DFT results

r2SCAN predicts that BiNb2O6 [C2/m] has an incompressibility of 126 GPa.
r2SCAN gives the (110) facet of chalcopyrite BeGeAs2 (remark: on (110), nearest to As and Ge) a r2SCAN H2(g) dissociative chemisorption barrier of 0.473 eV and a transition-state energy ETS for dissociative adsorption of H2 (r²SCAN) of 0.47 eV.
r2SCAN gives the (11-20) facet of Mg3TeO6 [R-3] an ionization potential (IP) of 5.79 eV.
HSE06+D3 predicts that Bi2S3 [R-3m] has a net spin moment of 0.00 μB/atom.